Computed values

With HSE06 on r2SCAN geometries, we obtain for GaN (P63mc) with Sn on 6.25% of the N sites (2.7×10²¹ cm⁻³) (periodic array of neutral dopants, at the undoped r2SCAN lattice, no spin-orbit coupling) (remark: not checked against measurements) a theoretical centroid of the third-lowest majority-spin gap impurity band relative to E_VBM of 2.44 eV, a theoretical bottom of the third-lowest majority-spin impurity band in the gap (above the valence band edge) of 1.59 eV, a theoretical top of the third-lowest majority-spin impurity band in the gap (above the valence band edge) of 3.11 eV, a filling of the third impurity band from the bottom of the gap, majority spin of 94 %, a share on Sn of the third-lowest majority-spin impurity band in the gap of 37 % and a share on Sn's neighbors of the third-lowest majority-spin impurity band in the gap of 26 %.